Calculated properties

compound	space group	theory	remark	result
CdHgMgTe3	No. 156	DFT-PBEsol	without LO-TO splitting	highest phonon wavenumber at q = 0 (without LO–TO splitting) 253 1/cm
AlNbO2Se2	No. 65	DFT-PBEsol	-	density of states within about 0.2 eV of the Fermi energy 0.395 states/eV per atom